1. a-(ZrO2)0.726(Nb2O5)0.217(La2O3)0.057: r2SCAN (remark: a learned potential made the glass) static dielectric constant 24.5
2. amorphous Ge40Ga15S45: a learned potential density 3.766 g/cm³, number density 42.05 atoms/nm³, mean coordination 3.222
3. amorphous Si67La19Al14 oxynitride with 60% N: r²SCAN with HSE06's shift (remark: a learned potential made the glass) refractive index at 633 nm 1.981
4. a-(Y2O3)0.269(SiO2)0.462(B2O3)0.154(Al2O3)0.115: r²SCAN+rVV10 (remark: a learned potential made the glass) density 3.573 g/cm³, Young's modulus 90.2 GPa, mean coordination of the cations 4.77, mean bond length 1.953 Å, formation energy -3.26 eV/atom